Computed values

The (100) surface of LiSr2OsO6 [I4/m] was studied in r²SCAN, where its γ_surf equals 0.75 J/m2.